First-principles data

Formula & Symmetry & Method & Density of states within about 0.4 eV of the Fermi level [states/eV per atom] & Spin polarisation near the Fermi level [%] & Largest spin moment on one atom [μB] \\
\hline
EuAuAs & P63/mmc & SOGGA11 & 2.489 & 94.39 & 6.508 \\